Simulation summary

According to PBE+D3(BJ), NbLuSe4 [#187] (-1% biaxial strain in the (0001) plane) has an a-axis length of 3.492 Å and a unit cell dimension c of 13.04 Å.
According to r²SCAN, a sheet of InTe has an a-axis length of 4.338 Å and a geometric thickness (center to center of the outermost atoms) of 5.534 Å.
At the PBE+D3(BJ) level, a P_Se center (site 2 of 4) in W3NbS4Se4 [#156] (25% P-doped) shows an a-axis length of 3.223 Å, a unit cell dimension c of 24.77 Å, a mean dopant–neighbour distance over the 3 closest atoms of 2.450 Å and a volume change per atom of -1.645 %.
At the PBE level, Ge5Si [R3] shows an a-axis length of 6.975 Å and a unit cell dimension c of 19.88 Å.
At the r²SCAN level, an O_N center (site 3 of 6) in Al2YSc3N6 [#25] (8.33% O-doped) shows an a-axis length of 3.099 Å, a b-axis length of 4.548 Å, a unit cell dimension c of 9.376 Å, a mean dopant–neighbour distance over the 6 closest atoms of 2.259 Å and a volume change per atom of -0.386 %.
According to PBE, GaFe3O6 [#146] has an a-axis length of 5.048 Å and a unit cell dimension c of 13.82 Å.
At the PBE level, a Mn_Cu center in CuAgMg2Sb2 [#160] (substituted fraction x = 1/4) shows an a-axis length of 4.542 Å, a unit cell dimension c of 22.29 Å, a mean dopant–neighbour distance over the 8 closest atoms of 2.754 Å and a volume change per atom of 0.529 %.
According to PBE, AlInPAs [#156] has an a-axis length of 4.108 Å and a unit cell dimension c of 6.804 Å.
At the LDA level, a B_C center in bct C [#139] (substituted fraction x = 1/32) shows an a-axis length of 4.330 Å, a unit cell dimension c of 2.496 Å, a mean dopant–neighbour distance over the 4 closest atoms of 1.585 Å and a volume change per atom of 0.852 %.
According to PBE, a Zn_Al center in beta-GaAlO3 (25% Zn-doped) has an a-axis length of 12.46 Å, a b-axis length of 3.054 Å, a unit cell dimension c of 5.788 Å, a mean dopant–neighbour distance over the 4 closest atoms of 1.936 Å and a volume change per atom of 2.770 %.
According to PBEsol, a Pt_Mn center in MnLi3O2F2 [#65] (substituted fraction x = 1/4) has an a-axis length of 5.653 Å, a b-axis length of 9.082 Å, a unit cell dimension c of 2.796 Å, a mean dopant–neighbour distance over the 4 closest atoms of 1.998 Å and a volume change per atom of 3.792 %.
At the r2SCAN+rVV10 level, a Cl_Se center (site 2 of 4) in MoWNb2Se8 [#25] (substituted fraction x = 1/16) shows an a-axis length of 3.372 Å, a b-axis length of 13.02 Å, a unit cell dimension c of 5.840 Å, a mean dopant–neighbour distance over the 3 closest atoms of 2.576 Å and a volume change per atom of -0.583 %.
According to PBEsol, Co4NbTa [#216] has an a-axis length of 6.638 Å.
At the PBE level, a Ga_Sn center (4-fold site) in SnSi2CGe2 [#156] (25% Ga-doped) shows an a-axis length of 3.757 Å, a unit cell dimension c of 19.19 Å, a mean dopant–nearest-neighbour distance of 2.007 Å and a volume change per atom of -2.713 %.
According to PBE, an Al_Sn center in vacancy-ordered double perovskite SnCs2Cl6 (substituted fraction x = 1/4) has an a-axis length of 10.67 Å, a mean dopant–neighbour distance over the 6 closest atoms of 2.337 Å and a volume change per atom of -1.182 %.
According to PBE, a Sb_Pb center (site 2 of 4) in Pb8SeTe7 [#12] (6.25% Sb-doped) has an a-axis length of 29.87 Å, a b-axis length of 4.593 Å, a unit cell dimension c of 8.055 Å, a mean dopant–neighbour distance over the 6 closest atoms of 3.151 Å and a volume change per atom of -0.590 %.